First-principles data

| Crystal | Symmetry | Functional | Density of electronic states g(E) within roughly 0.2 eV on either side of the Fermi level [states/eV per atom] | Average v$_{F}$ [10⁵ m/s] |
|---|---|---|---|---|
| TaC | F-43m | DFT-PBE | 0.368 | 6.793 |